Calculated properties

## CuZnPtO4 (Imma)
r2SCAN results
net magnetization: 0.00 Bohr magnetons per atom

## RbMnOSe (Pmmn)
r2SCAN results
net magnetization: 0.00 Bohr magnetons per atom

## ordered CsGdTe0.5S1.5 (P3m1)
r2SCAN+rVV10 results
net magnetization: 0.00 Bohr magnetons per atom

## Hf6CoZn5 (Immm)
r2SCAN results
net magnetization: 0.00 Bohr magnetons per atom

## Na3Fe(SO4)3 (R-3)
r2SCAN+U results
net magnetization: 0.00 Bohr magnetons per atom

## AgCuOsCl6 (P-31c)
r2SCAN results
net magnetization: 0.00 Bohr magnetons per atom

## UPuNiPt (F-43m)
r2SCAN results
net magnetization: 0.00 Bohr magnetons per atom

## Li3Cu4F12 (Im-3)
r2SCAN results
net magnetization: 0.26 Bohr magnetons per atom

## Ca3MgNi14 (R3m)
r2SCAN results
net magnetization: 0.35 Bohr magnetons per atom

## BiCrSe2 (R-3m)
r2SCAN+rVV10 results
net magnetization: 0.00 Bohr magnetons per atom

## CrMn2AsN (I-42m)
r2SCAN results
net magnetization: 0.00 Bohr magnetons per atom

## Bi16O25 (I-42m)
r2SCAN results
net magnetization: 0.05 Bohr magnetons per atom